According to r2SCAN, the BaCa2MgSi2O8 (0001) surface (P-3) has an IP of 5.77 eV.
At the r2SCAN level, the Cu2ZnTiSe4 (0 1 0) surface (Pmn2_1) shows an IP of 5.40 eV.
According to r2SCAN, the (101) surface of Zn3Mo2O9 (P21/m) has an IP of 6.92 eV.
According to r2SCAN, the ZnGa2S4 (1 0 1) surface (P-42m) has an IP of 6.46 eV.
According to r2SCAN+U+rVV10, the RbFeMo2O8 (0001) surface (P-3) has an IP of 6.43 eV.
According to r2SCAN, the ordered Mg0.5Cd0.5Se0.5S0.5 (0 1 0) surface (Pca2_1) has an IP of 6.52 eV.
According to r2SCAN+rVV10, the Rb2Pb2Te3 (1 0 0) surface (I2_13) has an IP of 4.62 eV.
According to r2SCAN+rVV10, the (110) surface of Ca4Al6O13 (I-43m) has an IP of 4.81 eV.
According to r2SCAN, the TmCuMo2O8 (1 0 0) surface (P2/c) (remark: 4f levels left out) has an IP of 5.41 eV.
At the r2SCAN+U level, the Nd8AlCr7O24 (2 0 1) surface (P-1) (remark: 4f levels left out) shows an IP of 5.44 eV.
According to r2SCAN+U+rVV10, the 2H delafossite CuAlO2 (10-10) surface has an IP of 4.84 eV.
At the r2SCAN+rVV10 level, the K2SiAs2 (0 1 0) surface (Ibam) shows an IP of 2.70 eV.
According to r2SCAN, the CuZnGaTe3 (0 1 0) surface (Cm) has an IP of 4.95 eV.
At the r2SCAN+rVV10 level, the Sr5Ta4O15 (0001) surface (P-3m1) shows an IP of 5.30 eV.
At the r2SCAN+rVV10 level, the (110) surface of MgS (F-43m) shows an IP of 6.61 eV.
According to r2SCAN+rVV10, the (0001) surface of K2SeO3 (P-3) has an IP of 4.23 eV.
According to r2SCAN, the dolomite-type CaSn(BO3)2 (01-12) surface has an IP of 7.67 eV.
At the r2SCAN level, the (001) surface of CaB2O4 (Pbcn) shows an IP of 6.50 eV.
According to r2SCAN, the MgAlBO4 (1 0 0) surface (Pnma) has an IP of 5.11 eV.
At the r2SCAN+rVV10 level, the (010) surface of Zn3TeS2 (Cc) shows an IP of 5.87 eV.
According to r2SCAN+rVV10, the ordered Ba0.5Ca0.5TiO3 (0 1 0) surface (Amm2) has an IP of 6.27 eV.
According to r2SCAN, the Ti3Sn7O20 (0 1 0) surface (Cmmm) has an IP of 7.71 eV.
According to r2SCAN+U, the (100) surface of Ca3CuNi4(SO4)8 (P-1) has an IP of 7.02 eV.
At the r2SCAN+rVV10 level, the orthorhombic antiperovskite Sr3SiO (1 0 0) surface shows an IP of 1.92 eV.